According to r2SCAN+rVV10, Ge5P12S5 [Pm] has a net magnetization of 0.00 μB per atom.
At the time-dependent r2SCAN level, Os3MoSi4 [#146] shows an energy of the dominant peak in the electron energy-loss spectrum from time-dependent DFT of 24.1 eV.
At the DFT (r2SCAN) level, Sn27O52(100) [#10] shows an E_surf of 0.62 J m⁻².
According to r2SCAN+rVV10, Fe2RuS6 [P-3] has a B_0 of 169 GPa.